r2SCAN+rVV10 gives RuO4 adsorbed on a full inhibitor layer of 1-octanethiol (bound by OctSH → C8H17S* + ½ H2; 5.6 per nm²), less one molecule per cell, on TiN(100) (clean surface) (cell footprint 1.78 nm²) (remark: the reference layer relaxed to a lower form) a shortest distance from the molecule's O to the surface's Ti of 1.76 Å, a height of the precursor's Ru above the undisturbed layer's top heavy atom of -8.5 Å and a net Bader charge of the adsorbed molecule of -2.07 e.